DFT results

aqueous-phase Si–H bond breaking induced by the OH⁻ ion in the Si native-oxide model cluster Si(OSiH₃)(SiH₃)₂–H, 3 added explicit waters, c(etchant) = 1 mol/L, along the associative path by ωB97M-V/C-PCM//B3LYP-D4 (remark: this method missed its lab check; the change with temperature is unreliable; rough, as its top isn't a saddle) => log10(k_Eyring/s⁻¹) per bond at 80 °C with 1 mol/L etchant 5.1
breaking of the Si-Si bond by HF in aqueous solution (SiGe modeled as the cluster SiH₂(OH)-Si(SiH₃)(GeH₃)₂), 3 added explicit waters, c(etchant) = 1 mol/L, along the associative path by PBE0-D3(BJ)/SMD//B3LYP-D4 (remark: this method missed its lab check; the change with temperature is unreliable) => log10(k_Eyring/s⁻¹) per bond at 80 °C with 1 mol/L etchant 1.5
Ge–H bond scission by HF₂⁻(aq) in the GeH(GeH₃)F-H cluster model of germanium, direct mechanism with no adduct intermediate, 3 additional explicit waters, etchant concentration 1 mol/L by r2SCAN-D4/SMD//B3LYP-D4 (remark: this method missed its lab check; the change with temperature is unreliable; ωB97M-V's barriers for Ge and SiGe are far above those from measured etch rates) => log10(k_Eyring/s⁻¹) per bond at 80 °C with 1 mol/L etchant -4.4
attack of the F⁻ ion on Si(SiH₃)₃–Cl (a cluster mimicking halogen-etched silicon) with Si–Cl bond cleavage under aqueous conditions, 1 further explicit water, etchant at 1 mol/L, associative path by ωB97M-V/C-PCM//B3LYP-D4 (remark: this method missed its lab check; the change with temperature is unreliable; rough, as its top isn't a saddle; with so few waters the separated reactants lie too high, so the etchant seems too reactive) => log10(k_Eyring/s⁻¹) per bond at 80 °C with 1 mol/L etchant 7.2
In(OH)₂(H₂O)-SbH₂ + H₂O₂ reaction in water (In–Sb bond oxidation, cluster model of InSb), 1 M etchant, +3 explicit H2O, multi-step oxidation by LC-ωPBE-D3(BJ)/SMD//B3LYP-D4 (remark: this method missed its lab check; the change with temperature is unreliable; the metal has fewer neighbors than in many solids, so may react far more easily than its film; the metal may hold too few waters; ωB97M-V's barriers on metals are below measured ones) => log10(k_Eyring/s⁻¹) per bond at 80 °C with 1 mol/L etchant -9.6
H₃PO₄-induced splitting of Ga(OH)₂(H₂O)-PH₂ (GaP model cluster) at its Ga–P bond under aqueous conditions, 3 additional explicit H₂O, etchant at 1 mol L⁻¹, path starting with binding of the new group at the metal center by r2SCAN-D4/SMD//B3LYP-D4 (remark: this method missed its lab check; the change with temperature is unreliable; the metal has fewer neighbors than in many solids, so may react far more easily than its film; the metal may hold too few waters; ωB97M-V's barriers on metals are below measured ones) => log10(k_Eyring/s⁻¹) per bond at 80 °C with 1 mol/L etchant 4.5, log10(k_Eyring/s⁻¹) per bond at 160 °C with 1 mol/L etchant 6.0
H₃PO₄-induced splitting of Ge(SiH₃)(OH)₂-SiH₃ (SiGe model cluster) at its Ge–Si bond under aqueous conditions, direct mechanism with no adduct intermediate, 3 additional explicit waters, etchant concentration 1 mol/L by LC-ωPBE-D3(BJ)/SMD//B3LYP-D4 (remark: this method missed its lab check; the change with temperature is unreliable; ωB97M-V's barriers for Ge and SiGe are far above those from measured etch rates) => log10(k_Eyring/s⁻¹) per bond at 80 °C with 1 mol/L etchant -14.0, log10(k_Eyring/s⁻¹) per bond at 160 °C with 1 mol/L etchant -11.2
Hf–O bond cleavage in Hf(OH)₃-OHf(OH)₃ (HfO₂ cluster model) by two HF molecules in aqueous solution, 1 M pre-complexed etchant, +3 explicit H2O, new metal-ligand bond forms first by ωB97M-V/C-PCM//B3LYP-D4 (remark: this method missed its lab check; the change with temperature is unreliable; the metal has fewer neighbors than in many solids, so may react far more easily than its film; the metal may hold too few waters; ωB97M-V's barriers on metals are below measured ones; forms with a further bridge, which can be much lower, were left out) => log10 of the Eyring rate constant per bond (s⁻¹) at 80 °C and 1 M preassociated etchant 1.5
cleavage of the Ge–H bond in the SiGe cluster model Ge(SiH₃)₃–H by HF in aqueous solution, direct mechanism with no adduct intermediate, 3 additional explicit waters, etchant concentration 1 mol/L by LC-ωPBE-D3(BJ)/SMD//B3LYP-D4 (remark: this method missed its lab check; the change with temperature is unreliable; ωB97M-V's barriers for Ge and SiGe are far above those from measured etch rates) => log10(k_Eyring/s⁻¹) per bond at 80 °C with 1 mol/L etchant -10.7
the aqueous oxidation of the Si-Si bond of SiF3-SiH3 (a cluster model of silicon) by HO2⁻, 3 further explicit waters, etchant at 1 mol/L, multistep oxidation by r2SCAN-D4/SMD//B3LYP-D4 (remark: this method missed its lab check; the change with temperature is unreliable) => log10(k_Eyring/s⁻¹) per bond at 80 °C with 1 mol/L etchant 5.5
the aqueous cleavage of the Ge-O bond of Ge(OH)3-OGe(OH)3 (a cluster model of GeO2) by NH2OH (by its O), 3 further explicit waters, etchant at 1 mol/L, associative path by ωB97M-V/C-PCM//B3LYP-D4 (remark: this method missed its lab check; the change with temperature is unreliable) => log10(k_Eyring/s⁻¹) per bond at 80 °C with 1 mol/L etchant 2.8
the aqueous cleavage of the Si-Si bond of Si(OH)3-SiH3 (a cluster model of silicon) by HO2⁻ (keeping its O-O bond), 3 further explicit waters, etchant at 1 mol/L, associative path by r2SCAN-D4/SMD//B3LYP-D4 (remark: this method missed its lab check; the change with temperature is unreliable) => log10(k_Eyring/s⁻¹) per bond at 80 °C with 1 mol/L etchant 4.9
Si-H bond cleavage in Si(GeH₃)(OH)₂-H (SiGe cluster model) by aqueous OH⁻, 3 added explicit waters, c(etchant) = 1 mol/L, along the associative path by LC-ωPBE-D3(BJ)/SMD//B3LYP-D4 (remark: this method missed its lab check; the change with temperature is unreliable) => log10(k_Eyring/s⁻¹) per bond at 80 °C with 1 mol/L etchant 4.4
Hf–O bond-breaking reaction of the HfO₂ model cluster Hf(OH)₃-OHf(OH)₃ with AcOH in water, 3 additional explicit H₂O, etchant at 1 mol L⁻¹, path starting with binding of the new group at the metal center by PBE0-D3(BJ)/SMD//B3LYP-D4 (remark: this method missed its lab check; the change with temperature is unreliable; the metal has fewer neighbors than in many solids, so may react far more easily than its film; the metal may hold too few waters; ωB97M-V's barriers on metals are below measured ones; forms with a further bridge, which can be much lower, were left out) => log10(k_Eyring/s⁻¹) per bond at 80 °C with 1 mol/L etchant 5.5
HBr-induced splitting of GeH₂(OH)-SGeH₃ (GeS₂ model cluster) at its Ge–S bond under aqueous conditions, microsolvated by 3 additional H2O, c(preassociated etchant) = 1 mol/L, direct path without an adduct by LC-ωPBE-D3(BJ)/SMD//B3LYP-D4 (remark: this method missed its lab check; the change with temperature is unreliable) => log10 of the Eyring rate constant per bond (s⁻¹) at 80 °C and 1 M preassociated etchant 0.8
HF-induced splitting of Ti(OH)₃-OTi(OH)₃ (TiO₂ model cluster) at its Ti–O bond under aqueous conditions, 3 additional explicit H₂O, etchant at 1 mol L⁻¹, path starting with binding of the new group at the metal center by r2SCAN-D4/SMD//B3LYP-D4 (remark: this method missed its lab check; the change with temperature is unreliable; the metal has fewer neighbors than in many solids, so may react far more easily than its film; the metal may hold too few waters; ωB97M-V's barriers on metals are below measured ones; forms with a further bridge, which can be much lower, were left out) => log10(k_Eyring/s⁻¹) per bond at 80 °C with 1 mol/L etchant 6.4
the aqueous cleavage of the Si-Si bond of SiH-Si across the dimer of a nine-atom cage cut from Si(100) and capped with H (a cluster model of silicon) by HF, 3 further explicit waters, etchant at 1 mol/L, direct path with no adduct by LC-ωPBE-D3(BJ)/SMD//B3LYP-D4 (remark: this method missed its lab check; the change with temperature is unreliable; rough, as its top isn't a saddle) => log10(k_Eyring/s⁻¹) per bond at 80 °C with 1 mol/L etchant -5.7
reaction in water in which HO₂⁻ retains its O–O bond while cleaving the Zr–O bond of a Zr(OH)₃-OZr(OH)₃ cluster used to model ZrO₂, 3 additional explicit H₂O, etchant at 1 mol L⁻¹, path starting with binding of the new group at the metal center by LC-ωPBE-D3(BJ)/SMD//B3LYP-D4 (remark: this method missed its lab check; the change with temperature is unreliable; the metal has fewer neighbors than in many solids, so may react far more easily than its film; the metal may hold too few waters; ωB97M-V's barriers on metals are below measured ones; forms with a further bridge, which can be much lower, were left out) => log10(k_Eyring/s⁻¹) per bond at 80 °C with 1 mol/L etchant 5.0
acid hydrolysis of the Si-O bond in the silicon oxynitride cluster model SiF₃-OSi(NH₂)₃ by aqueous H₃O⁺, 3 added explicit waters, c(etchant) = 1 mol/L, along the associative path by LC-ωPBE-D3(BJ)/SMD//B3LYP-D4 (remark: this method missed its lab check; the change with temperature is unreliable) => log10(k_Eyring/s⁻¹) per bond at 80 °C with 1 mol/L etchant 7.7, log10(k_Eyring/s⁻¹) per bond at 160 °C with 1 mol/L etchant 8.8
the aqueous cleavage of the Ge-Ge bond of GeH(GeH3)(OH)-GeH3 (a cluster model of germanium) by HF, 3 further explicit waters, etchant at 1 mol/L, direct path with no adduct by ωB97M-V/C-PCM//B3LYP-D4 (remark: this method missed its lab check; the change with temperature is unreliable; ωB97M-V's barriers for Ge and SiGe are far above those from measured etch rates) => log10(k_Eyring/s⁻¹) per bond at 80 °C with 1 mol/L etchant -10.0
aqueous cleavage of the Si-O bond of Si(CH3)3-OSi(OH)3 (a cluster model of a silylated oxide or low-k film) by water (helped by ethylenediamine), 3 added explicit waters, c(etchant) = 1 mol/L, along the associative path by r2SCAN-D4/SMD//B3LYP-D4 (remark: this method missed its lab check; the change with temperature is unreliable) => log10(k_Eyring/s⁻¹) per bond at 80 °C with 1 mol/L etchant -1.2
the aqueous cleavage of the Zn-O bond of Zn(OH)(H2O)2-OGa(OH)2(H2O) (a cluster model of an oxide of In, Ga, Zn or Sn, such as IGZO or ITO) by OH⁻, 3 further explicit waters, etchant at 1 mol/L, hydrolysis by r2SCAN-D4/SMD//B3LYP-D4 (remark: this method missed its lab check; the change with temperature is unreliable; the metal has fewer neighbors than in many solids, so may react far more easily than its film; the metal may hold too few waters; ωB97M-V's barriers on metals are below measured ones; forms with a further bridge, which can be much lower, were left out) => log10(k_Eyring/s⁻¹) per bond at 80 °C with 1 mol/L etchant 8.9
the aqueous cleavage of the Si-C bond of Si(OH)3-CH2NH2 (a cluster model of a low-k film, as made or after a plasma) by OH⁻, 3 further explicit waters, etchant at 1 mol/L, associative path by DLPNO-CCSD(T)/CBS//B3LYP-D4 plus ωB97M-V/SMD solvation (remark: this method missed its lab check; the change with temperature is unreliable) => log10(k_Eyring/s⁻¹) per bond at 80 °C with 1 mol/L etchant -2.5
the aqueous cleavage of the Si-Si bond of SiF-Si at a corner of a ten-atom cage cut from silicon and capped with H, as on a (111) face (a cluster model of silicon) by HF, 3 further explicit waters, etchant at 1 mol/L, associative path by r2SCAN-D4/SMD//B3LYP-D4 (remark: this method missed its lab check; the change with temperature is unreliable; a lower path may exist) => log10(k_Eyring/s⁻¹) per bond at 80 °C with 1 mol/L etchant -4.0